{"formula": "a-SiO₂ (4.1 OH/nm²)", "case": "(cyclopentadienyl)tris(dimethylamido)hafnium adsorbed on a full inhibitor layer of pivalic acid (bound by tBuCOOH + OH* → C5H9O2* + H2O; 2.8 per nm²), less one molecule per cell,, cell footprint 1.45 nm²", "xc": "transition-state theory on r²SCAN+rVV10", "remark": "not checked against measurements; one patch of a glass that a learned potential made; the slab has a lower form; with estimated vibrations", "Arrhenius Ea for molecular desorption at 250 °C [eV]": 0.90, "log10 of the desorption prefactor of the molecularly adsorbed species in s⁻¹ at 250 °C": 19.1, "150 °C rate constant for desorption as the intact molecule, as log10(k/s⁻¹)": 8.4, "250 °C rate constant for desorption as the intact molecule, as log10(k/s⁻¹)": 10.5, "350 °C rate constant for desorption as the intact molecule, as log10(k/s⁻¹)": 11.8}
{"formula": "TiN(100) (clean surface)", "case": "bis(ethylbenzene)molybdenum adsorbed on a full inhibitor layer of aniline (bound by aniline → C6H6N* + ½ H2; 4.5 per nm²), less one molecule per cell,, cell footprint 1.78 nm²", "xc": "transition-state theory on optB88-vdW//r²SCAN+rVV10", "remark": "not checked against measurements; a structure isn't fully relaxed; with estimated vibrations", "Arrhenius Ea for molecular desorption at 250 °C [eV]": 1.01, "150 °C rate constant for desorption as the intact molecule, as log10(k/s⁻¹)": 6.4, "250 °C rate constant for desorption as the intact molecule, as log10(k/s⁻¹)": 8.7, "350 °C rate constant for desorption as the intact molecule, as log10(k/s⁻¹)": 10.3}